Computed values

- gallium arsenide (GaAs): HSE06 calculated Eg^dir 1.410 eV [measured: band gap = 1.43 eV (zincblende)]
- trigonal PbSbAsO₆ (P-31c): PBEsol unit-cell parameter a 5.139 Å, c lattice constant 10.81 Å, D_calc 6.716 g/cm3, average nearest-neighbor distance 1.957 Å, minimum distance from Sb to its nearest neighbors 2.003 Å, largest Sb–ligand distance in the first coordination shell 2.003 Å
- orthorhombic Eu₂Cu₃P₄ (Ibam): PBE+U largest local magnetic moment (spin contribution) 6.710 Bohr magnetons
- orthorhombic TaTi₂VSi₄ (Pmm2), at 4 GPa: optB88-vdW volume 14.4 Å³ per atom